Within HSE06, the B–Mg complex (B(C)–Mg(Si)) in 4H-SiC [#186] (lowest formation energy configuration for each q) (remark: not checked against measurements) is found to have a relaxation volume (charge -1, Fermi level at the valence band top) of 11.5 Å³, a relaxation volume (charge -1, Fermi level at the conduction band bottom) of 11.1 Å³, a slope of the formation energy with tensile biaxial strain in the (001) plane (charge -1, Fermi level at the valence band top) of -220 meV/%, a slope of the formation energy with tensile strain under uniaxial stress along [100] (charge -1, Fermi level at the valence band top, minimum over orientations) of -162 meV/% and a slope of the formation energy with tensile strain under uniaxial stress along [100] (charge -1, Fermi level at the valence band top, maximum over orientations) of -50 meV/%.
polar orthorhombic (Pca21) HfO2 with Mg on 6.25% of the cation sites and compensating vacancies on 3.12% of the O sites (Hf30Mg2O62 SQS (one configuration), (111) film strained biaxially by -2%, collective polarization reversal, anions crossing the cation planes, Pbcm-mediated) was studied in r²SCAN+rVV10 (remark: not checked against measurements), where its switching barrier equals 154.1 meV per formula unit, its energy of the reversed state relative to the start, with the dopants left in place equals 10.3 meV per formula unit, its spontaneous polarization (half the charge switched along c) equals 68.5 μC/cm² and its spontaneous polarization (normal to the film) equals 40.9 μC/cm².
A B atom (in BH2; bonded to 2 H, and to 4 W of the surface) of the adsorbed product of the step BH3 → BH2* + H* on pristine W(110) (at a coverage of 0.88/nm²) was studied in r²SCAN on r²SCAN+rVV10 geometries (remark: the product may have lower forms), where its Bader charge of B (ground state) equals 0.33 e, its Bader charge of B (with the core hole, counting its charge) equals -0.95 e and its adsorbate's gain of Bader electrons with the core hole (which overstates the charge transfer) equals 1.08.
The band of the bend of SiH bonded to three Si (the higher in wavenumber of 2 such; one mode per cell) at the reacting site after the step Si-H* + Ir(acac)3 → Si-Ir(acac)2* + Hacac on Si(100)-(2×1), with one H on each dimer atom (1.2 nm² cell) was studied in rev-vdW-DF2 (remark: not checked against measurements; the product may have lower forms), where its infrared intensity (per cell, field normal to the surface) equals 0.0 km/mol.
Within transition-state theory on HSE06-D3(BJ)//r²SCAN+rVV10, the ligand transfer F* + SiCl2(CH3)2 → Cl* + SiFCl(CH3)2, which hands Cl to a top Hf atom (originally bonded to 6 F) on amorphous-state HfOF2 (surface area of 1.39 nm² per cell) (remark: r2SCAN+rVV10 missed its lab check on barriers; one site of one small amorphous model; the barrier may be largely the molecule's release from another site) is found to have a log10 of the rate of crossing the barrier in s⁻¹ (from the gas at 1 Torr, per free site, 150 °C) of -2.7, a log10 of the rate of crossing the barrier in s⁻¹ (from the gas at 1 Torr, per free site, 250 °C) of -2.2, a log10 of the rate of crossing the barrier in s⁻¹ (from the gas at 1 Torr, per free site, 350 °C) of -1.8, a log10 of the rate constant of crossing the barrier in s⁻¹ (from the adsorbed state, 150 °C) of -0.8, a log10 of the rate constant of crossing the barrier in s⁻¹ (from the adsorbed state, 250 °C) of 1.6 and a log10 of the rate constant of crossing the barrier in s⁻¹ (from the adsorbed state, 350 °C) of 3.3.
the Si–O bond-breaking reaction of the OH⁻ anion with the silylated oxide or low-κ film model cluster Si(C2H5)(CH3)2-OSiH3 in water (3 added explicit waters, c(etchant) = 1 mol/L, along the associative path) was studied in r²SCAN-D4/SMD//B3LYP-D4 (remark: this method missed its lab check; the change with temperature is unreliable), where its log10 of the Eyring rate per bond in s⁻¹ (80 °C, 1 mol/L of etchant) equals 0.5.
Within binary-encounter-Bethe (BEB) theory on G0W0 levels//ωB97X-D3(BJ), gaseous InMe3(NCMe) (name: (acetonitrile)trimethylindium) (remark: not checked against measurements) is found to have an electron-impact ionization rate coefficient (Maxwellian electrons, kT = 2 eV) of 8.5e-16 m³/s, an electron-impact ionization rate coefficient (Maxwellian electrons, kT = 3 eV) of 5.7e-15 m³/s, an electron-impact ionization rate coefficient (Maxwellian electrons, kT = 5 eV) of 3.3e-14 m³/s and an electron-impact ionization rate coefficient (Maxwellian electrons, kT = 10 eV) of 1.6e-13 m³/s.
the gas-phase formation of IrH(acac)(PH2)(CO) from Ir(acac)(CO) and PH3 via oxidative addition (acac: acetylacetonate) was studied in ωB97X-D3(BJ), where its P-H distance (broken bond, in the product) equals 2.22 Å, its P-H Mayer bond order (broken bond, in the product) equals 0.15, its Ir-P distance (new bond in the product) equals 2.31 Å, its Ir-P Mayer bond order (new bond in the product) equals 1.05, its Ir-H distance (new bond in the product) equals 1.55 Å and its Ir-H Mayer bond order (new bond in the product) equals 0.84.
Within r2SCAN, a Zn atom (bonded to 3 O; to 4 O without the defect; 2.60 Å from the defect) at an O vacancy holding one H (charge +1; as H on metal; the missing O was bonded to 2 Ga and 1 Zn; nearest metals Ga at 1.8 Å, Ga at 1.8 Å, Zn at 2.6 Å, Zn at 3.2 Å and Ga at 3.4 Å) in amorphous phase of In-Ga-Zn-O with 1:3:6 cation stoichiometry (remark: such values missed their lab check; a learned potential made the glass) is found to have a quadrupole coupling C_Q of ⁶⁷Zn of 55.7 MHz and a field-gradient asymmetry η of 0.38.
An O atom (of a hydroxyl; neighbours Ga at 1.84 Å (which has 4 O), Zn at 2.11 Å (5 O); H at 0.989 Å; 0.99 Å from the defect) at an O vacancy holding two H (charge +2; as one H on metal and a hydroxyl; the missing O was bonded to 2 Ga and 1 Zn; nearest metals Ga at 1.7 Å, Zn at 2.1 Å, Ga at 2.9 Å, Ga at 3.1 Å and Zn at 3.3 Å) in amorphous phase of In-Ga-Zn-O with 1:2:1 cation stoichiometry was studied in r2SCAN (remark: such values missed their lab check; a learned potential made the glass; includes a lasting rearrangement of the glass), where its quadrupole coupling C_Q of ¹⁷O equals 5.81 MHz and its field-gradient asymmetry η equals 0.75.
Within r2SCAN, Rh interstitial in a-GeO2 (q = 0, mean over supercells) (remark: a learned potential made the glass) is found to have a Bader charge of Rh (at the start of migration) of 0.54 e, a net spin moment (at the start of migration) of 1 μB, a distance from Rh to its nearest atom (at the start of migration) of 1.96 Å and a strain energy of the glass (at the start of migration) of 3.86 eV.
Within r2SCAN, a Zn atom (neighbours O at 1.97, 2.01 and 2.01 Å; H at 1.66 Å; nearest metal Zn at 2.85 Å; 1.66 Å from the defect) at an O vacancy holding two H (charge 0; as two H on metals; the missing O was bonded to 4 Zn; nearest metals Zn at 1.9 Å, Zn at 1.9 Å, Zn at 1.9 Å, Zn at 2.2 Å and Ga at 3.5 Å) in amorphous phase of In-Ga-Zn-O with 5:1:6 cation stoichiometry (remark: not checked against measurements; a learned potential made the glass; with the core hole its sign may differ) is found to have an initial-state Zn 1s binding-energy shift (relative to its element's mean in the defect-free film) of 0.75 eV and an initial-state Zn 1s binding-energy shift (relative to the same atom without the defect) of -0.15 eV.
Within r2SCAN, the Nb–H complex (Nb(Zr)–H(i)) in baddeleyite (ZrO2) (q = 0) is found to have a Bader charge of Zr (one atom 3.7 Å from the defect's centre) of 2.66 e, a Bader charge of Zr (one atom 3.8 Å from the defect's centre) of 2.66 e and a Bader charge of O (one atom 4.4 Å from the defect's centre) of -1.36 e.
the reaction SiHCl3* → SiHCl2* + Cl* on Ni-terminated δ-Ni2Si(100) (axes b < a < c) precovered with 5.7 CO per nm² (1.05 nm² cell) was studied in harmonic transition-state theory on r²SCAN+rVV10//rev-vdW-DF2 (remark: the same calculation in rev-vdW-DF2 missed its lab check on clean surfaces' barriers; the layer rearranges into a higher form than its reference, and a lower one may exist; the saddle has no imaginary mode on a rigid slab; the barrier may be too low, as DFT didn't follow the whole path), where its log10 of the backward rate constant in s⁻¹ (300 °C, per site at unit coverages) equals 1.4.
the reaction MoO(acac)2(OH)* → MoO(acac)2* + OH* on Mo(111) (acac: acetylacetonate) was studied in optB88-vdW//rev-vdW-DF2 (remark: the same calculation in rev-vdW-DF2 missed its lab check; close to its periodic image, so may depend on the cell's size), where its activation barrier from the adsorbed reactant equals 0.36 eV.
Hf on Al's site next to interstitial H in θ-Al2O3 [C2/m] (charge 0, Cs symmetry, local vibrational mode: the highest of 3) was studied in PBEsol at r²SCAN's lattice, where its harmonic wavenumber (100-site cell, one k-point) equals 1659 cm-1.